Calculated properties

When P incorporated on the Si sublattice adjacent to B incorporated on the Si sublattice in hafnon (HfSiO4) (charge 0) is calculated with r²SCAN, the partial charge q from Bader analysis of one O atom 1.8 Å away from the defect center, the lower in signed value of 2 types there is -1.48 e, the O QTAIM charge (single atom, 1.8 Å from the defect centre, higher-valued of 2 site types there) is -1.42 e, the O Bader charge averaged over 2 atoms of the type with the lower signed value among 2 types 2.0 Å from the defect center is -1.48 e, the 2-atom average QTAIM charge for the higher-valued of 2 kinds of O site 2.0 Å from the defect centre is -1.42 e, the average net Bader charge of 2 hafnium atoms at a distance of 2.7 Å from the defect centre is 2.73 e and the partial charge q from Bader analysis of one O atom 3.3 Å away from the defect center, the lower in signed value of 2 types there is -1.49 e.
When an O atom (bonded to 3 Ga; 3.90 Å from the defect) at an O vacancy (charge 0; the missing O was bonded to 3 Ga; nearest metals Ga at 1.6 Å, Ga at 1.7 Å, Ga at 2.3 Å, Ga at 3.2 Å and Ga at 3.3 Å) in amorphous Ga-Zn oxide (Ga:Zn = 5:1) is calculated with r²SCAN (remark: such values missed their lab check; a learned potential made the glass; includes a lasting rearrangement of the glass), the ¹⁷O NMR quadrupolar coupling parameter C_Q is 5.87 MHz and the quadrupole asymmetry parameter η is 0.02.
When a C atom (in C4H10AlO; bonded to 3 H and Al) of the adsorbed product of the step N-H* + AlMe2(OiPr) → N-AlMe(OiPr)* + CH4 on (101) facet of SiO2 in the α-cristobalite phase capped with 4.9 NH2 per nm² (coverage 0.61 per nm²) is calculated with PBEsol ΔSCF on r2SCAN+rVV10 geometries (remark: not checked against measurements; one of several forms of this termination; the surface is metastable, as it has a lower form; the product may have lower forms), the ΔBE(C 1s) vs. C bonded to 3 H and Al in AlMe2(OiPr)(g) is -1.74 eV.
When a random distribution of Ti on the Al sublattice of Al3Ti in I4/mmm (D022 structure, 6.2 per 100 lattice sites, or 8% of the Al sites, begun with parallel moments) is calculated with GGA-PBEsol (remark: relaxed without spin), the average magnitude of the atomic magnetic moments is 0.00 μB and the maximum absolute atomic magnetic moment is 0.02 μB.
We ran HSE06 on r2SCAN geometries (VASP) on C replacing B at the coherent twin interface with (111) twin plane in BP in F-43m (a rotation twin, charge +1, relative to its site in the bulk on the polar fault's lower-energy side) (remark: not checked against measurements; uncertain by about 0.005 eV from the potential step across the fault) and found that its segregation energy E_seg (negative if favourable) in locally hexagonal stacking, 1.0 Å from the fault centre on the anion-face side is 0.045 eV, its segregation energy in a cubic-stacked layer 1.6 Å from the fault centre towards the cation face is 0.078 eV and its relative defect energy ΔE at a cubic (k) site 3.6 Å from the fault mid-plane towards the anion-polar face is 0.012 eV.
When the band of the Ga-O stretch of OH bonded to Ga (one mode per cell) at the reacting site before the step O-H* + O-SiMe2(NMe2)* → (O)2SiMe2* + HNMe2 (earlier: SiMe2(NMe2)2 binds at O-H and loses NMe2 as HNMe2) on InGaZnO4 (amorphous, surface OH: 6.9 nm⁻²) (1.2 nm² cell) is calculated with GGA-PBEsol (remark: one small patch, and a learned potential made the glass), the bond length averaged over the stretching bonds is 1.831 Å.
We ran PBEsol on HSE06 geometries on Li on Ga's site next to a vacancy of O in β-Ga2O3 in C2/m (charge +2, spin 1, on the Ga site with 4 O at a mean 1.84 Å and the O site with 3 Ga at a mean 1.91 Å, about Cs symmetry, nucleus: O with 1 Li at 1.84 Å and 2 Ga at 1.89 to 2.02 Å, with the most spin, mean of 2 alike) and found that its isotropic part of the ¹⁷O hyperfine tensor is -14.9 MHz, its anisotropic ¹⁷O hyperfine coupling constant b (A∥ = a + 2b) is -46.0 MHz, its e²qQ/h for ¹⁷O is -7.52 MHz and its atomic spin population (Voronoi partitioning) is 0.605 electrons.
We ran PBEsol on rescaled r2SCAN geometries on a freestanding (111) thin film (t = 1.19 nm) of Ag in Fm-3m (5 atomic layers, with 6.9 Cl atoms/nm² adsorbed in an ordered layer on the top face) and found that its density of states at the Fermi energy per conductor atom is 0.406 states/(eV atom).
We ran HSE06 on r2SCAN geometries on an In atom (bonded to 5 O at 2.05 to 2.24 Å) in a-InGaZnO (In:Ga:Zn = 1:3:2) (defect-free, quenched sample 8) (remark: such values missed their lab check, which had only other elements; a learned potential made the glass; the sign means little, as η is near 1) and found that its ¹¹⁵In quadrupolar coupling constant C_Q is 241 MHz.
We ran ωB97M-V/SMD//B3LYP-D4 on the formation of CH4 and Si(OH)3(CH3) from Si(OH)2(CH3)2 and H2O in aqueous solution (undissociated molecules at 1 mol/L in pure water, no explicit solvent) (remark: checked against only a few measurements) and found that its ΔG_rxn at 25 °C is -105.1 kJ mol⁻¹ and its reaction energy (electronic, no ZPE or thermal corrections) is -95.3 kJ mol⁻¹.
When the reaction Si-H* + Si2Cl6 → Si-Si(SiCl3)Cl2* + HCl (ligand exchange on a hydrogen-ended surface; SiCl3 = trichlorosilyl) on Si0.5Ge0.5(100)-(2×1):H surface (one H per dimer atom) (1.22 nm² cell) is calculated with HSE06-D3(BJ)//r2SCAN+rVV10 (remark: not checked against measurements; one random arrangement of the alloy), the forward reaction barrier from the adsorbed state is 1.83 eV, the transition state energy with respect to the isolated reactants is 1.10 eV, the reverse barrier from the adsorbed products is 1.15 eV and the energetic span δE, max(Ej − Ei) with state j after state i, desorption included is 1.83 eV.
When the band of the bend of CH bonded to two C and Pt (mixed with the C-C stretch of CH bonded to two C and Pt; the 3rd highest in wavenumber of 7 such; 2 modes per cell) at the reacting site after the step Pt(MeCp)Me3 → Pt(MeCp)Me2* + Me* on Ru(0001) with a (2×2) O adlayer at quarter-monolayer coverage in hcp hollows (1.0 nm² cell) is calculated with r2SCAN+rVV10 (remark: not checked against measurements; the product may have lower forms), the IIR per cell (E ⊥ surface) is 1.8 km/mol.
We ran r²SCAN on substitutionally Cl-doped w-CdSe (P6₃mc), Cl_Se at 1.39% site fraction of the Se sublattice, 2.4×10²⁰ cm⁻³ (periodic array of neutral dopants, at the undoped r2SCAN+rVV10 lattice, no spin-orbit coupling) (remark: not checked against measurements) and found that its EF − EC (undoped host with the same number of electrons in jellium) is 0.815 eV.
When F interstitial migration in Ti2AlC in P6_3/mmc is calculated with r2SCAN+rVV10 on rescaled r2SCAN geometries (remark: not checked against measurements), the migration energy Em within the (001) plane excluding ZPE is 0.98 eV and the energy barrier to diffusion parallel to the (001) plane with zero-point vibrational energy from r2SCAN is 0.98 eV.
When F on O's site next to Zr on Y's site in cubic Y2O3 in Ia-3 (charge +1, spin 1/2, on the Y site with 6 O at a mean 2.28 Å, about C1 symmetry, nucleus: Zr with 5 O at 2.06 to 2.25 Å, part of the defect and with the most spin) is calculated with r2SCAN on HSE06 geometries, the atomic spin population (Voronoi partitioning) is 0.457 electrons.
When Ga incorporated on the Mg sublattice adjacent to Ga incorporated on the Mg sublattice in MgO (charge +1, spin 1/2, about C2v symmetry, nucleus: Mg with 6 O at 2.05 to 2.13 Å, 4.32 Å from the atom with the most spin, mean of 2 alike) is calculated with r2SCAN on HSE06 geometries (remark: this charge is never the stable one; the isotropic part lacks core polarization), the isotropic hyperfine constant a(²⁵Mg) is -6.95 MHz and the b(²⁵Mg) = (A∥ − a)/2 is -0.30 MHz.
We ran RPBE//r2SCAN+rVV10 on the removal of one surface atom as SiBr(g) on initially unpassivated silicon (111), 2×2 adatom model with rest atoms, after adsorbing 7.8 bromine atoms per nm² (1.53 nm² cell) (remark: not checked against measurements; a rebuilt layer, which a real surface needn't reach; an upper bound) and found that its minimum removal energy over the sites sampled, any ligands coming from the surface is 3.48 eV.
We ran r2SCAN on HSE06 geometries on S on C's site next to interstitial C in 4H-SiC in P63mc (4H polytype, charge +1, spin 1/2, on the hexagonal site of C, about C1 symmetry, nucleus: C with 4 Si at 1.86 to 1.89 Å, 2.91 Å from the atom with the most spin) (remark: in a test radical the isotropic part was over 25% off the all-electron value) and found that its A_iso(¹³C) is 23.6 MHz and its ¹³C anisotropic hyperfine parameter b (A∥ = a + 2b) is 2.84 MHz.
When a F interstitial adjacent to a substitutional C dopant in Ge (at the measured lattice, charge -1, C2v symmetry, atom: the defect's F, with 4 Ge and 1 C as neighbours) is calculated with r²SCAN (remark: the cell may be too small), the largest wavenumber from the one-atom partial Hessian (rest of the lattice frozen) is 242 cm⁻¹, the single-atom vibrational frequency along the axis of intermediate stiffness with all other atoms frozen is 238 cm⁻¹ and the Einstein-oscillator wavenumber ν̃_E for one atom vibrating along its axis of smallest force constant in an otherwise rigid lattice is 227 cm⁻¹.
When the reaction Ni(iPr-dad)2* → Ni(CH3CH(CH3)NCHCHNC(CH3)CH3)(iPr-dad)* + H* on Ni/Si-terminated NiSi(111) precovered with 1.3 N(CH3)2 per nm² (1.54 nm² cell, iPr-dad: 1,4-diisopropyl-1,4-diazabutadiene) is calculated with rev-vdW-DF2, the transition-state C–H bond length for the bond being broken is 1.72 Å, the ν_imag of the transition state (magnitude, slab frozen) is 459 cm⁻¹, the net Bader charge of the adsorbate at the transition state is -0.32 e and the ZPE(TS) − ZPE(reactant state) is -0.20 eV.
When the Bi monomer at an A step (square microfacet) on Ni(111) is calculated with transition-state theory on r2SCAN+rVV10 with RPBE's prefactor (remark: this method missed its lab check on barriers), the edge-diffusion jump rate per path along the base of the step at 25 °C is 2.7e+07 s⁻¹, the edge-diffusion jump rate per path along the base of the step at 100 °C is 2.5e+08 s⁻¹, the edge-diffusion jump rate per path along the base of the step at 250 °C is 3.1e+09 s⁻¹ and the edge-diffusion jump rate per path along the base of the step at 400 °C is 1.2e+10 s⁻¹.
We ran r2SCAN+rVV10 with HSE06 band edges on Gd incorporated on the Sb sublattice in BiSbTe3 in P2/m (an ordered alloy) (remark: this method missed its lab check) and found that its only stable charge state q is 0.00 e.
When P at a vacancy trap on the Rh sublattice of RhSi in Pnma (P next to 5 Rh and 3 Si, one Si atom moved from its own site to a site of Rh) is calculated with RPBE on rescaled r2SCAN geometries (remark: not checked against measurements; the lowest interstitial has a host atom off its site, which may take a high barrier to reach; in the undisturbed crystal it would dissolve less, bind to vacancies more strongly and perhaps move faster), the binding energy of interstitial phosphorus to the vacancy excluding ZPE (positive for attraction) is 2.34 eV and the P–vacancy binding energy (relative to interstitial P, positive for attraction, with r2SCAN ZPE correction) is 2.34 eV.
When the reaction Si3H8* → SiH3SiH2* + SiH3* on Si-terminated tetragonal WSi2(112) precovered with 14.5 Si per nm² (1.24 nm² cell) is calculated with r2SCAN+rVV10//rev-vdW-DF2 (remark: the same calculation in rev-vdW-DF2 missed its lab check on clean surfaces' barriers; an adsorbed state may be short-lived; the surface itself rearranges; the layer rearranges into a lower form than its reference; the search may have missed a lower arrangement of the layer), the reverse activation barrier from the separately adsorbed products is 2.57 eV.